crystal; symmetry; case; functional; valence band maximum below the vacuum level [eV]
Pt2S3Se; P2/m; sheet, 1 layer; r²SCAN; 6.36